Formula  Space group  Functional  Volume [Å³ per atom]
rhombohedral ordered ZnSe0.5Te0.5  R3m  DFT-PBEsol  25.1